First-principles data

When the (11-20) surface of Li6AsSb [P-6m2] (11.2 Å film) is calculated with rVV10, the electron affinity is 3.48 eV. When Al$_3$Pu [R$\bar{3}$m] is calculated with SCAN+rVV10 (remark: not the ground state), the density of states within about 0.4 eV of the Fermi level is 1.658 states/eV per atom, the spin polarisation near the Fermi level is 75.69 % and the largest spin moment on one atom is 5.343 μB. We ran DFT-r2SCAN on the neutral V$_{Pt}$ defect (site 1 of 2) in Pt$_3$Ba$_2$ [C2/c] (Ba-rich case, periodic cell with 30 atoms) and found that its defect formation energy is 0.34 eV. Measurements on GeBi2Te4 (R-3m) find a band gap of 0.23 eV. When GeBi2Te4 [R-3m] is calculated with evGW0@r2SCAN, the calculated widest gap near the Fermi level is 0.850 eV and the calculated gap between filled and empty levels is 0.850 eV.